Calculated properties

## the gas-phase reaction ZrCl3(OEt) → ZrHCl3 + MeCHO
CCSD(T)//PBE0-D3(BJ) results
remark: not checked against measurements; the saddle lies below the separated products
H$_{TS}$ − H$_{reactants}$ at 298 K, single step: 216.9 kJ mol⁻¹

## gas-phase reaction Y(NMe2)3 + NH3 → Y(NH2)(NMe2)2 + HNMe2
ωB97M-V//PBE0-D3(BJ) results
remark: not checked against measurements; the saddle lies below the separated products; the reactants first form a complex; the barrier from the reactants' complex may be much higher
one-step enthalpic barrier at 298 K, measured from the isolated reactants: -55.8 kJ mol⁻¹
G$_{TS}$ − ΣG(separated reactants) at 298 K and 1 bar, one step: -11 kJ mol⁻¹
G$_{TS}$ − ΣG(separated reactants) at 500 K and 1 bar, one step: 20 kJ mol⁻¹
G$_{TS}$ − ΣG(separated reactants) at 700 K and 1 bar, one step: 50 kJ mol⁻¹

## gas-phase reaction PH2(NEtMe) → PH + HNEtMe
ωB97M-V//PBE0-D3(BJ) results
remark: not checked against measurements; the saddle lies below the separated products; the products need a change of spin
H$_{TS}$ − H$_{reactants}$ at 298 K, single step: 215.1 kJ mol⁻¹
one-step Gibbs energy of the transition state relative to the reactants at 298 K and 1 bar: 216 kJ mol⁻¹
one-step Gibbs energy of the transition state relative to the reactants at 500 K and 1 bar: 217 kJ mol⁻¹
one-step Gibbs energy of the transition state relative to the reactants at 700 K and 1 bar: 217 kJ mol⁻¹

## gas-phase reaction Al(CH3)BrCl → AlCl + CH3Br
PBE0-D3(BJ) results
remark: the same calculation in ωB97M-V missed its lab check on main-group barriers
transition-state enthalpy relative to reactants at 298 K, one step: 402.0 kJ mol⁻¹
Eyring activation entropy at 298 K and 1 bar (single step): 3 J/(mol K)